First-principles data

At the LDA on r²SCAN+rVV10 geometries level, a free-standing rutile (P42/mnm) GeO2(110) slab with 6 cation layers (2×1 lateral cell (36 Å²), no adsorbates, 2 substitutional Sc at Ge sites and 1 V_O, dopants in the subsurface cation layer) (remark: the same calculation in r2SCAN+rVV10 missed its lab check) shows a segregation energy from the film center, negative if favorable of -0.305 eV per Sc.